We ran r2SCAN+rVV10 on Ba3Bi2Sb4 (No. 12) and found that its volume is 37.2 Å³ per atom.
When Bi2Sn2Se5 (No. 164) is calculated with r2SCAN+rVV10, the mean Bader charge (Bi) is 1.08 e, the mean Bader charge (Sn) is 0.94 e and the mean Bader charge (Se) is -0.81 e.
We ran DFT (r2SCAN) on CeRuSn (No. 12) and found that its elastic constant (C46) is -2.2 GPa.
We ran DFT (r2SCAN) on Zr4AgZn (No. 123) and found that its absorption of a small sphere in water (400 to 700 nm) is 13 μm²/μm³ and its absorption of a small sphere in water (700 to 1350 nm) is 4.1 μm²/μm³.
We ran DFT (r2SCAN) on NbPd4Al5 (No. 123) and found that its electrons per atom (filled shells, Nb 4d) is 4.4, its band centre from the Fermi level (filled shells, Nb 4d) is -2.26 eV, its electrons per atom (filled shells, Pd 4d) is 9.4, its band centre from the Fermi level (filled shells, Pd 4d) is -4.23 eV, its electrons per atom (filled shells, Al 3p) is 2.2 and its band centre from the Fermi level (filled shells, Al 3p) is -4.18 eV.
When Mg5In6Al (No. 71) is calculated with DFT (r2SCAN), the nearest neighbours (Mg–In) is 3.09 Å and the nearest neighbours (Mg–Al) is 3.14 Å.
We ran DFT (r2SCAN) on SrRh2As2 (I4/mmm) and found that its absorption of a small sphere in water (400 to 700 nm) is 20 μm²/μm³ and its absorption of a small sphere in water (700 to 1350 nm) is 9.2 μm²/μm³.
We ran DFT (r2SCAN) on Sr2Zn3Ga5 (No. 72) and found that its interband ε2 (3 eV) is 16 and its interband ε2 (5 eV) is 5.3.